At the DFT-r2SCAN level, neutral Srᵢ in NaCl-type SrS (32 atoms per supercell) shows a theoretical largest gap near EF of 2.943 eV and a theoretical E_LUMO − E_HOMO of 0.000 eV. Experimentally, undoped SrS (Fm-3m) has a band gap of 4.1 eV (298 K). According to DFT-PBEsol, Ga₃AlCa₄O₁₀ [C2, #5] has a ΔH_mix relative to Ca₂Ga₂O₅ (Ima2) and Ca₂Al₂O₅ (Ima2) of -6.560 meV atom⁻¹. According to DFT-r2SCAN, the (010) surface of Mg6InGa5 [C2/m] (19.3 Å film) has an avg. NN distance rNN of 2.909 angstrom, a slab thickness between the outermost nuclei of 17.52 angstrom and a minimum distance between any two atoms of 2.858 angstrom. At the DFT-PBEsol level, NiCu4Al2 [Cm] shows a lowest optical phonon frequency at Γ (imaginary shown as negative) of 127.5 cm-1.